Calculated properties

PBEsol predicts that W3MoO12 in I4mm (at 6 GPa) (remark: doubtful) has a CBM effective mass of 0.23 m0.
r2SCAN predicts that LiAgCo2O4 in C2/m (remark: doubtful: it includes the strain energy of another functional's geometry) has an E_form of -1.24 eV/atom.